Computed values

Compound & Symmetry & Method & Remark & net magnetic moment μ [μ_B/atom] \\
\hline
Mn6Fe2Co & Amm2, orthorhombic & r²SCAN & - & 0.37 \\
Sc2B3C2 & Cmmm, orthorhombic & r²SCAN & - & 0.00 \\
Tl5Hg2Te5 & C2/m, monoclinic & r²SCAN & - & 0.00 \\
LaCoSiN & P4/nmm, tetragonal & r²SCAN & - & 0.04 \\
Ca2Pd4In3 & C2/m, monoclinic & r²SCAN & - & 0.00 \\
Y2Os5P2 & P4/mmm, tetragonal & r²SCAN & the magnetic order is undecided & 0.11 \\
RbPd5Sb3 & Cmcm & r²SCAN & - & 0.00 \\
Ti3P & P4_2/n, tetragonal & r²SCAN & - & 0.00 \\
Ca2FePdO6 & P2_1/c, monoclinic & r²SCAN+U & - & 0.00 \\
SmTi4N6 & C2/m, monoclinic & r²SCAN & 4f moments left out & 0.00 \\
Ag3PbF6 & Cmmm, orthorhombic & r²SCAN & the magnetic order is undecided & 0.10 \\
ThSb2 & P4/nmm, tetragonal & r²SCAN+rVV10 & - & 0.00 \\